First-principles data

c-elemental silicon, substitutional I (I_Si), charge +2, 1 unpaired electron, no free-carrier scattering, 1e20 defects/cm³ | PBEsol (partly with r2SCAN force constants) + T-matrix and Boltzmann transport (remark: the same calculation in r2SCAN missed its lab check on dopants that give free carriers; leaves out scattering by the defect's spin or reorientation; from a small supercell, whose images affect the defect strongly) | lattice thermal conductivity at 200 K: 63.1 W/(m K) | lattice thermal conductivity at 400 K: 37.9 W/(m K) | lattice thermal conductivity at 600 K: 27.7 W/(m K)
IGZO (ZnInGaO4) [R3m, #160], Co on the Zn site (Co_Zn), ordered model, charge +1, 4 unpaired electrons, no free-carrier scattering, 1e20 defects/cm³, averaged over directions | HSE06 (partly with r2SCAN force constants) + T-matrix and Boltzmann transport (remark: the same calculation in r2SCAN missed its lab check on dopants that give free carriers; the defect's scattering is probably a little low; leaves out scattering by the defect's spin or reorientation; the change in the bonds probably reaches beyond the atoms calculated; the real, disordered material conducts heat much less well) | lattice thermal conductivity at 200 K: 37.5 W/(m K) | lattice thermal conductivity at 400 K: 16.0 W/(m K) | lattice thermal conductivity at 600 K: 10.2 W/(m K)
4H-carborundum, Ni interstitial defect (Ni_i), 4H polytype, charge +1, 1 unpaired electron, no free-carrier scattering, 1e20 defects/cm³, averaged over directions | HSE06 (partly with r2SCAN force constants) + T-matrix and Boltzmann transport (remark: the same calculation in r2SCAN missed its lab check on dopants that give free carriers; the defect's scattering is probably a little low; leaves out scattering by the defect's spin or reorientation; rough, as its electronic state depends on the k-points) | lattice thermal conductivity at 200 K: 281 W/(m K) | lattice thermal conductivity at 400 K: 130 W/(m K) | lattice thermal conductivity at 600 K: 91.0 W/(m K)
diamond-cubic germanium [Fd-3m, #227], Cr interstitial defect (Cr_i), charge +1, 5 unpaired electrons, no free-carrier scattering, 1e20 defects/cm³ | r2SCAN + T-matrix and Boltzmann transport (remark: this method missed its lab check on dopants that give free carriers; leaves out scattering by the defect's spin or reorientation) | lattice thermal conductivity at 200 K: 54.5 W/(m K) | lattice thermal conductivity at 400 K: 29.9 W/(m K) | lattice thermal conductivity at 600 K: 20.8 W/(m K)
zincblende Ge0.5Si0.5 [F-43m, #216], Au on the Si site (Au_Si), ordered model, charge +1, no free-carrier scattering, 1e20 defects/cm³ | r2SCAN + T-matrix and Boltzmann transport (remark: this method missed its lab check on dopants that give free carriers; rough, as its electronic state depends on the k-points; the real, disordered material conducts heat much less well; sensitive to a small gap between the defect's levels) | lattice thermal conductivity at 200 K: 22.0 W/(m K) | lattice thermal conductivity at 400 K: 16.9 W/(m K) | lattice thermal conductivity at 600 K: 14.2 W/(m K)
alpha-Ga2O3 [R-3c], P on O's site, charge +5, P relaxed off the site, like an interstitial beside a vacancy, no free-carrier scattering, 1e20 defects/cm³, averaged over directions | r2SCAN + T-matrix and Boltzmann transport (remark: this method missed its lab check on dopants that give free carriers; the defect's scattering is probably a little low) | lattice thermal conductivity at 200 K: 14.2 W/(m K) | lattice thermal conductivity at 400 K: 8.15 W/(m K) | lattice thermal conductivity at 600 K: 5.92 W/(m K)
B3 aluminium antimonide, S on the Sb site (S_Sb), charge +1, no free-carrier scattering, 1e20 defects/cm³ | PBEsol (partly with r2SCAN force constants) + T-matrix and Boltzmann transport (remark: the same calculation in r2SCAN missed its lab check on dopants that give free carriers; the defect's scattering is probably a little low) | lattice thermal conductivity at 200 K: 37.5 W/(m K) | lattice thermal conductivity at 400 K: 19.6 W/(m K) | lattice thermal conductivity at 600 K: 13.0 W/(m K)